First-principles data

crystal & symmetry & case & functional & remark & result \\
\hline
ScCo2 & Fd-3m & neutral Sc-on-Co antisite, 24-atom cell, Sc-rich & r2SCAN & - & formation energy 1.05 eV \\
Sn$_{2}$ZnY (100) surface & P4/nmm & film thickness 4.3 Å & optB88-vdW & doubtful & work function Φ 3.94 eV \\
HfIrCoIn & F-43m & (110) surface, 4.5 Å film & r2SCAN & - & spin polarization around the Fermi energy -29.28 %; maximum atom-resolved spin moment 1.204 μB \\
Al$_{2}$Ga$_{3}$N$_{4}$P & Cm & - & PBEsol & - & DOS within ~0.4 eV of E$_{F}$ 0.087 states/eV per atom \\
hexagonal Ti2WMoTe8 & P-6m2 & neutral molybdenum monovacancy, 48-atom cell & rVV10 & - & DOS within ~0.4 eV of E$_{F}$ 0.598 states/eV per atom \\
ScPt2Zn & I-4m2 & (100) surface, 5.7 Å film & r2SCAN & - & surface energy per unit area 1.84 J/m^2 \\
SnPd$_{2}$ (10$\bar{1}$0) surface & P$\bar{6}$2m & film thickness 19.2 Å & r2SCAN+SOC & - & DOS within ~0.2 eV of E$_{F}$ 0.297 states/eV per atom \\
MoWGe$_{2}$Si$_{2}$ & Amm2 & - & LDA & - & DOS within ~0.4 eV of E$_{F}$ 0.193 states/eV per atom \\
Al$_{2}$Ga$_{4}$N$_{5}$P & Cm & neutral Ga vacancy (site 1 of 4), calculated in a cell of 36 atoms & HLE17 & doubtful: the moment doesn't fit the electron count, so bands are partly filled on this k-mesh & computed widest gap in the density of states around E$_{F}$ 0.398 eV; computed HOMO-LUMO gap 0.000 eV \\
Zn$_{2}$Pd$_{6}$B (111) surface & Fm$\bar{3}$m & film thickness 13.7 Å & r2SCAN & - & surface energy per unit area 1.38 J/m^2 \\
CrMn3S6 & R-3 & neutral F interstitial, 30-atom cell & LDA+U & - & DOS within ~0.4 eV of E$_{F}$ 0.343 states/eV per atom; spin polarization around the Fermi energy 79.38 %; net spin magnetic moment per cell 26.02 μB; maximum atom-resolved spin moment 3.965 μB \\
PtNiCo$_{3}$Fe$_{3}$ & C2/m & - & MACE-MPA-0 (machine-learned potential) & - & modulus of rigidity (Hill average) 77.17 GPa; Hill Young's modulus E$_{H}$ 203.8 GPa; max. Γ phonon freq. (computed cell) 256.6 1/cm; ΔE$_{mix}$ vs. Fmmm Fe$_{3}$Co$_{3}$Ni$_{2}$ and Fmmm Fe$_{3}$Co$_{3}$Pt$_{2}$ 11.18 meV atom⁻¹; Poisson's ratio (Hill) 0.320; polycrystalline P-wave velocity 5.340 km s⁻¹ \\
GaInAs2 & Pmc21 & (110) surface, 3.6 Å film & sX-LDA & - & EA 3.68 eV \\
NiCs$_{2}$Br$_{5}$ (100) surface & I4mm & film thickness 11.3 Å & PBEsol & - & EA 5.43 eV \\
ZnRuMnV & F$\bar{4}$3m & Pd substitutional on Ru, 1 out of 8 & r2SCAN & doubtful & DOS within ~0.4 eV of E$_{F}$ 0.623 states/eV per atom; spin polarization around the Fermi energy -32.53 %; net spin magnetic moment per cell 16.09 μB; maximum atom-resolved spin moment 3.473 μB \\
Ni$_{2}$TiSi$_{3}$ (101) surface & I4/mmm & film thickness 11.0 Å & optPBE-vdW & doubtful: it includes the strain energy of another functional's geometry & surface energy per unit area 1.90 J/m^2 \\
Al$_{2}$GaSc$_{3}$N$_{6}$ & Pm & neutral Sc-on-Al antisite defect (site 2 of 2), 24-atom simulation cell, with respect to the elemental phases & HSE06 & doubtful: it includes the strain energy of another functional's geometry & formation energy -1.60 eV \\
NiRhFeMo & I$\bar{4}$m2 & - & r2SCAN & - & a-axis lattice constant 3.703 Å; cell parameter along the c axis 7.517 Å \\
Hf4Ta4Ga3Si & P2 & - & PBEsol & - & polycrystalline P-wave velocity 4.873 km s⁻¹; polycrystalline shear wave velocity 2.872 km s⁻¹; Debye temperature from elastic constants 365.4 K \\
Cu$_{3}$Sr & C2/m & neutral Cu vacancy (site 4 of 4), 36-atom supercell, Sr-rich conditions & r2SCAN & - & formation energy 0.82 eV \\
PtHf$_{6}$Se$_{2}$ & P31m & S substitutional on Se, 1 out of 12 & PBEsol & - & substitution energy -0.32 eV \\
Al$_{7}$GaP$_{8}$ & P$\bar{4}$2m & neutral Al vacancy (site 2 of 4), calculated in a cell of 64 atoms & TASK & - & net spin magnetic moment per cell 2.99 μB; maximum atom-resolved spin moment 0.320 μB \\
AgRbO$_{2}$ & Cmcm & - & WC & doubtful: it includes the strain energy of another functional's geometry & ΔH$_{f}$ -0.70 eV/atom \\
Al$_{5}$P$_{4}$Sb (100) surface & I$\bar{4}$ & film thickness 8.8 Å & r2SCAN & - & E$_{vac}$ − E$_{VBM}$ 4.86 eV \\
Al$_{2}$AgAu$_{2}$Ca (11$\bar{2}$0) surface & P$\bar{3}$m1 & film thickness 4.4 Å & r2SCAN & - & computed energy band gap 0.00 eV \\
SrLa2S2F4 & I4/mmm & Bi substituting for S, 1 in 8 & HSE06 & - & computed widest gap in the density of states around E$_{F}$ 0.929 eV; computed HOMO-LUMO gap 0.929 eV; net spin magnetic moment per cell 1 μB; maximum atom-resolved spin moment 0.431 μB \\
Al6C3N2 & R-3m & P substituting for C (4-fold site), 1 in 12 & PBE0 & doubtful & computed widest gap in the density of states around E$_{F}$ 0.525 eV; net spin magnetic moment per cell 0.500 μB; maximum atom-resolved spin moment 0.016 μB \\
InMoO$_{4}$ (001) surface & P2$_{1}$/c & film thickness 7.3 Å & r2SCAN & - & EA 4.80 eV \\
Rb2CuTaSe4 & Fddd & (010) surface, 10.4 Å film & optB88-vdW & doubtful: it includes the strain energy of another functional's geometry & surface energy per unit area 0.37 J/m^2 \\
rutile VO2 & P42/mnm & P substituting for V, 1 in 8 & HSE06 & - & net spin magnetic moment per cell 8 μB; maximum atom-resolved spin moment 1.357 μB \\
Ba2ScSnO6 & P4/mmm & - & HISS & - & cell volume per atom 14.1 Å3/atom \\
HgMg$_{3}$S$_{4}$ & P$\bar{4}$3m & Bi substitutional on Mg, 1 out of 12 & PET-OMAD-S (machine-learned potential) & - & substitution energy 3.26 eV \\